DFT results

bare W(110) versus amorphous SiO2 with 4.1 OH per nm², initial uptake of (cyclopentadienyl)tris(dimethylamido)hafnium after the inhibitor iodoethane (100 Pa; a layer with a one-molecule gap in each cell wherever it stays), precursor at 10 Pa / transition-state theory on rev-vdW-DF2//r2SCAN+rVV10 (no better than guessing on published processes) (remark: this method missed its lab check on sticking probabilities; first steps on ideal surfaces, not a film's selectivity; one patch of a glass that a learned potential made; the slab has a lower form; this approach missed its lab check on selectivity; uptake on W(110) is rough) / log10 of the uptake rate on W(110) over that on SiO2 (150 °C) -5.0 / log10 of the uptake rate on W(110) over that on SiO2 (250 °C) -6.1 / log10 of the uptake rate on W(110) over that on SiO2 (350 °C) -6.9